DFT results

| Compound | Symmetry | System | Functional | Calculated band gap [eV] |
|---|---|---|---|---|
| Ti2As | No. 139 | - | optB88-vdW | 0.00 |
| Ta2CrS5Se | Cm | sheet, 2 layers | HISS | 0.00 |